With r²SCAN+rVV10, we obtain for the (001) surface of Ag(NH3)Br in P21/m (ending in H over 2 H) a γ_surf of 0.17 J m⁻².
Calculations on the (10-11) surface plane of Hg5Se4S in #160 (terminated by half a layer of Hg over Se, Hg, Se, Hg, Se, Hg and S) with r²SCAN+rVV10 yield a vacuum work function of 5.34 eV.